When thermal ALD, film: Al₃Ta, starting surface: Al₃Ta(110), Al-terminated, pulse sequence: TaBr₅, Al(C₂H₅)₃ (doses: 10 Pa for 2 s then 100 Pa for 10 s, with 5 s purges) is calculated with a mean-field microkinetic model on r2SCAN+rVV10//rev-vdW-DF2 (worse than guessing on published processes) (remark: this model missed its lab check; saturation is unsure, as dense layers rebuild the surface; no growth of Al3Ta; that may be false, as this functional puts deposition too far uphill; the co-reactant alone keeps depositing its own metal), the net number of Al atoms deposited per unit area per cycle at 200 °C is 0.00 atoms/nm² and the net number of Ta atoms deposited per unit area per cycle at 200 °C is 0.00 atoms/nm².
We ran a mean-field microkinetic model on rev-vdW-DF2 (worse than guessing on published processes) on thermal ABC-type ALD of RuAl (A = Ru₃(CO)₁₂, B = Al(CH₃)₂Cl, C = H₂) on Al-terminated RuAl(100) (doses: 10 Pa for 2 s then 100 Pa for 10 s then 100 Pa for 10 s, with 5 s purges) (remark: this model missed its lab check; growth from the precursor alone may be false; the model has no sink for the precursor's carbon, so any that stays limits growth; no growth of RuAl, with solid Al2O3 favoured; that may be false, as this functional puts deposition too far uphill; not yet steady) and found that its net number of Al atoms deposited per unit area per cycle at 300 °C is 0.035 atoms/nm² and its net number of Ru atoms deposited per unit area per cycle at 300 °C is 0.00 atoms/nm².
When thermal ALD of NiAl on Al/Ni-terminated NiAl(110) from Ni(EtCp)2, then Al(CH3)2Cl, then H2 (doses: 10 Pa for 2 s then 100 Pa for 10 s then 100 Pa for 10 s, with 5 s purges) is calculated with a mean-field microkinetic model on RPBE//rev-vdW-DF2 (worse than guessing on published processes) (remark: this model missed its lab check; growth from the precursor alone may be false; the model has no sink for the precursor's carbon, so any that stays limits growth; no growth of NiAl, with solid C favoured; that may be false, as this functional puts deposition too far uphill; not yet steady), the net number of Al atoms deposited per unit area per cycle at 200 °C is 0.0064 atoms/nm² and the net number of Ni atoms deposited per unit area per cycle at 200 °C is 0.00 atoms/nm².
When thermal ALD of CuAl2 on Al-terminated θ-CuAl2(001) from [Cu(Me-amd)]2, then AlCl3, then H2 (doses: 10 Pa for 2 s then 100 Pa for 10 s then 100 Pa for 10 s, with 5 s purges, Me-amd: N,N'-dimethylacetamidinate) is calculated with a mean-field microkinetic model on r2SCAN+rVV10//rev-vdW-DF2 (worse than guessing on published processes) (remark: this model missed its lab check; growth from the precursor alone may be false; the precursor already loosens a ligand as it lands; the model has no sink for the precursor's carbon, so any that stays limits growth; saturation is unsure, as dense layers rebuild the surface; no growth of CuAl2, with solid C favoured; that may be false, as this functional puts deposition too far uphill; not yet steady), the net number of Al atoms deposited per unit area per cycle at 200 °C is 0.00 atoms/nm², the net number of Cu atoms deposited per unit area per cycle at 200 °C is 0.00 atoms/nm², the net number of Al atoms deposited per unit area per cycle at 300 °C is -0.011 atoms/nm² and the net number of Cu atoms deposited per unit area per cycle at 300 °C is 0.058 atoms/nm².